First-principles data

compound, symmetry, method, DOS near E_F (about ±0.4 eV) [states/eV per atom]
orthorhombic Al1 Pt4 Zn3, "Fmmm, no. 69", vdW-DF3-opt1, 0.228